Formula & Symmetry & Case & Method & Ionisation energy [eV] \\
\hline
NiIn2GeO6 & P21/c & (111) surface & r2SCAN+U & 6.67 \\
InAsTe & Pnma & (001) surface & r2SCAN+rVV10 & 5.26 \\
sodium oxalate(11$\bar{1}$) & P2$_1$/c, monoclinic & - & r2SCAN+rVV10 & 6.15 \\
indium nitride(110) & F$\bar{4}$3m, cubic & - & r2SCAN & 5.27 \\
cubic antiperovskite BiCa$_3$N(110) & - & - & r2SCAN & 1.99 \\
BaMgP$_2$Sr(130) & Cmc2$_1$, orthorhombic & - & r2SCAN+rVV10 & 3.15 \\
O$_4$RuSr(001) & I4$_1$/a, tetragonal & - & r2SCAN & 5.36 \\
AgAl$_3$As$_2$Se$_2$(001) & P$\bar{4}$m2, tetragonal & - & r2SCAN & 5.49 \\